First-principles data

ZrRhPdAl in F-43m, cubic was studied in r2SCAN+D3(BJ)-ATM, where its energy of formation equals -0.90 eV per atom. AuCoP in F-43m, cubic was studied in PBEsol, where its energy of formation equals 0.06 eV per atom. ZrPdPt7 in Fmm2, orthorhombic was studied in PBEsol, where its energy of formation equals -0.51 eV per atom. Ba4MgZn in P4/mmm, tetragonal was studied in LAK (remark: doubtful: it includes the strain energy of another functional's geometry), where its energy of formation equals -0.09 eV per atom. Within r2SCAN+D3(BJ), Sb2N4SeS3 in Cm, monoclinic is found to have an energy of formation of -0.12 eV per atom. Within HSE06, W5Ag in Cmmm, orthorhombic (remark: doubtful: it includes the strain energy of another functional's geometry) is found to have an energy of formation of 0.53 eV per atom. Within AM05, RaSe2 in C2/c, monoclinic is found to have an energy of formation of -1.31 eV per atom. Lu2C3N6 in C2/m, monoclinic was studied in SevenNet-0 (machine-learned potential), where its energy of formation equals -0.89 eV per atom. Within SG4, InSiS3 in C2/m, monoclinic (remark: doubtful: it includes the strain energy of another functional's geometry) is found to have an energy of formation of -0.50 eV per atom. La2Cu4ZnHg3 in C222, orthorhombic was studied in r²SCAN, where its energy of formation equals -0.23 eV per atom. CuAg2SnSe4 in I-4, tetragonal was studied in r²SCAN, where its energy of formation equals -0.27 eV per atom. KHg2InSe4 in I222 was studied in r2SCAN+D3(BJ)-ATM, where its energy of formation equals -0.68 eV per atom. Within MACE-MPA-0 (machine-learned potential), Rb2K2AuICl2 in P2/m, monoclinic is found to have an energy of formation of -1.48 eV per atom. VMo in Pm-3m, cubic was studied in PBEsol, where its energy of formation equals -0.13 eV per atom. PbGa2S2Se2 in Cccm was studied in r2SCAN+rVV10, where its energy of formation equals -0.78 eV per atom. MgSiAsP in I212121, orthorhombic was studied in LDA (remark: doubtful: it includes the strain energy of another functional's geometry), where its energy of formation equals -0.36 eV per atom. Within PBEsol, BeCd2Zn2Se5 in Imm2, orthorhombic is found to have an energy of formation of -0.62 eV per atom. Within PET-OMAD-S (machine-learned potential), Au2ZnSiTe4 in I-4, tetragonal is found to have an energy of formation of -0.06 eV per atom. Within r²SCAN, scheelite-type ScVO4 in I41/a is found to have an energy of formation of -3.12 eV per atom. LaYPtCu in Amm2, orthorhombic was studied in optPBE-vdW, where its energy of formation equals -0.78 eV per atom. Within r2SCAN+SOC, Ti3Mo3Sb2 in R32 is found to have an energy of formation of -0.36 eV per atom. Sc4B2SbTe in P-6m2, hexagonal was studied in vdW-DF2, where its energy of formation equals -0.48 eV per atom. NaTlTe2 in P-6m2, hexagonal was studied in SCAN, where its energy of formation equals -0.50 eV per atom. Na2Li2BaP2 in R-3m, rhombohedral was studied in LDA (remark: doubtful: it includes the strain energy of another functional's geometry), where its energy of formation equals -0.70 eV per atom. Ag7Si in Fm-3m was studied in MACE-MPA-0 (machine-learned potential), where its energy of formation equals 0.09 eV per atom. ScCuTe2 in P-421m, tetragonal was studied in r2SCAN+D3(BJ), where its energy of formation equals -0.88 eV per atom. LaPbSOCl in Pm was studied in LDA (remark: doubtful: it includes the strain energy of another functional's geometry), where its energy of formation equals -2.07 eV per atom. MnTlSn in I4mm, tetragonal was studied in HSE06 (remark: doubtful: it relaxed to a cell whose proportions differ from the given one's by over 8%), where its energy of formation equals 0.16 eV per atom. Ca3Zn3S5Se in P3m1 was studied in PET-OMAD-S (machine-learned potential), where its energy of formation equals -1.25 eV per atom. La4Se3OAt4 in Cm was studied in rVV10, where its energy of formation equals -1.93 eV per atom. Within HSE06, In5Sb3As2 in C2, monoclinic is found to have an energy of formation of -0.27 eV per atom. LiLaTe2 in R-3m, rhombohedral was studied in rev-vdW-DF2, where its energy of formation equals -1.38 eV per atom.